Computed values

crystal & case & functional & result \\
\hline
the first transition state in the aqueous cleavage of the Si-N bond of Si(NH2)3-NH2 (a cluster model of silicon nitride) by OH⁻ with N(CH3)4⁺ & 3 further explicit waters, etchant at 1 mol/L, its parts already together, associative path; at this point: Si-O forms & B3LYP-D4/C-PCM & Si-N distance (bond to the leaving group) 1.764 Å; magnitude of the imaginary frequency 158 cm-1; Si-O distance (forming bond) 2.446 Å; angle between the forming bond and the bond to the leaving group 81 degrees \\
the first intermediate in the aqueous cleavage of the Si-N bond of Si(NH2)3-NHSiH3 (a cluster model of silicon nitride) by OH⁻ & 3 further explicit waters, etchant at 1 mol/L, associative path; at this point: adduct & B3LYP-D4/C-PCM & Si-N distance (bond to the leaving group) 1.773 Å; Si-O distance (new bond) 1.822 Å; angle between the new bond and the bond to the leaving group 90 degrees \\
the eighth transition state in the aqueous cleavage of the Si-N bond of SiF3-NHSiH3 (a cluster model of silicon nitride) by water (helped by H2PO4⁻) & 3 further explicit waters, etchant at 1 mol/L, associative path; at this point: Si-N breaks & B3LYP-D4/C-PCM & Si-N distance (bond to the leaving group) 3.289 Å; magnitude of the imaginary frequency 42 cm-1 \\
fourth intermediate in the aqueous cleavage of the Si-N bond of Si(NH2)2F-NHSiH3 (a cluster model of silicon nitride) by HF2⁻ with NH4⁺ & 3 further explicit waters, etchant at 1 mol/L, its parts already together, associative path; at this point: adduct & B3LYP-D4/C-PCM & Si-N distance (bond to the leaving group) 1.920 Å \\
fourth transition state in the aqueous cleavage of the Si-N bond of Si(NH2)2F-NHSiH3 (a cluster model of silicon nitride) by HF & 3 further explicit waters, etchant at 1 mol/L, associative path; at this point: H transfer & B3LYP-D4/C-PCM & Si-N distance (bond to the leaving group) 1.913 Å; magnitude of the imaginary frequency 736 cm-1 \\
transition state for NH$_{3}$ + cyclo[CH$_{2}$SiH$_{2}$CH$_{2}$SiH$_{2}$] → CH$_{3}$SiH$_{2}$CH$_{2}$SiH$_{2}$NH$_{2}$ in the gas phase & singlet path; second reactant: a molecular model of a carbosilane ring of two Si; surface modeled: a low-k organosilicate & ωB97X-D3(BJ) & Si-N distance (forming bond) 1.90 Å; Si-N Mayer bond order (forming bond) 0.70 \\
first intermediate in the aqueous cleavage of the Si-N bond of SiF3-N(SiH3)2 (a cluster model of silicon nitride) by HF with H3O⁺ & 3 further explicit waters, etchant at 1 mol/L, its parts already together, associative path; at this point: adduct & B3LYP-D4/C-PCM & Si-N distance (bond to the leaving group) 1.724 Å \\
third transition state in the aqueous cleavage of the Si-N bond of SiF3-N(SiH3)2 (a cluster model of silicon nitride) by HF2⁻ with NH4⁺ & 3 further explicit waters, etchant at 1 mol/L, its parts already together, associative path; at this point: 2 H transfers & B3LYP-D4/C-PCM & Si-N distance (bond to the leaving group) 1.874 Å; magnitude of the imaginary frequency 471 cm-1 \\
third transition state in the aqueous cleavage of the Si-N bond of Si(OH)-NH at a corner of the cage Si4(NH)6, whose other corners bear H (a cluster model of silicon nitride) by F⁻ & 3 further explicit waters, etchant at 1 mol/L, associative path; at this point: Si-N breaks & B3LYP-D4/C-PCM & Si-N distance (bond to the leaving group) 2.387 Å; magnitude of the imaginary frequency 128 cm-1 \\
first TS of Si-N bond scission by H$_{3}$PO$_{4}$ in aqueous solution (Si(NH$_{2}$)$_{2}$(OH)-NHSiH$_{3}$ cluster model of silicon nitride) & 3 further explicit waters, etchant at 1 mol/L, associative path; at this point: Si-O forms and 3 H transfers & B3LYP-D4/C-PCM & Si-N distance (bond to the leaving group) 1.726 Å; magnitude of the imaginary frequency 585 cm-1; Si-O distance (forming bond) 1.971 Å; angle between the forming bond and the bond to the leaving group 87 degrees \\
first intermediate in the aqueous cleavage of the Si-N bond of Si(OSiH3)3-NHSiH3 (a cluster model of silicon oxynitride) by water & 3 further explicit waters, in pure water, associative path; at this point: adduct & B3LYP-D4/C-PCM & Si-N distance (bond to the leaving group) 1.735 Å \\
first transition state for cleavage of the Si-N bond in the silicon nitride cluster model Si(OH)$_{2}$F-NHSiH$_{3}$ by aqueous OH⁻ & 3 further explicit waters, etchant at 1 mol/L, associative path; at this point: Si-O forms and 2 H transfers & B3LYP-D4/C-PCM & Si-N distance (bond to the leaving group) 1.722 Å; magnitude of the imaginary frequency 138 cm-1; Si-O distance (forming bond) 2.213 Å; angle between the forming bond and the bond to the leaving group 81 degrees \\